First-principles data

Task: estimate the HSE06-D3(BJ)//r2SCAN+rVV10 with a ωB97M-V cluster correction result for the etch step (*Ge)2GeF2 + HCl(g) → (*Ge)GeClF2 + *GeH (HCl breaking the Ge-Ge back bond; once the site has reacted with 1 F2) on (2×1)-reconstructed Ge(100) surface with each dimer atom capped by a single F (1.28 nm² cell) (remark: not checked against measurements).
Answer: energy of adsorption before reaction (negative = favourable) -0.31 eV and E_rxn (product minus isolated reactants) -0.12 eV

Task: estimate the HSE06-D3(BJ)//r2SCAN+rVV10 result for the etch step (*O)3SiF + CF4(g) → (*O)2SiF2 + *OCF3 (CF4 breaking the Si-O back bond) on noncrystalline SiO2 surface with 4.1 OH per 100 Å² (at the Si that starts bonded to F at 1.58, O at 1.60, O at 1.61 and O at 1.63 Å, whose 1.63 Å bond breaks, 1.45 nm² cell) (remark: not checked against measurements; one patch of a glass that a learned potential made; one site of one small amorphous model; the reference surface relaxed to a lower form; the surface is metastable, as it has a lower form).
Answer: energy of adsorption before reaction (negative = favourable) -0.25 eV and E_rxn (product minus isolated reactants) -1.35 eV

Task: estimate the HSE06-D3(BJ)//r2SCAN+rVV10 with a ωB97M-V cluster correction result for the etch step Br2(g) → 2 Br (near the surface, with no covalent bond to it), with none of the surface's bonds parted (the first reaction of Br2 near the Si-Si back bond of (*Si)3SiCl) on Si(111) with one Cl on each top Si atom (1.15 nm² cell) (remark: not checked against measurements).
Answer: adsorption energy of the reactant in the initial state, negative when bound -0.23 eV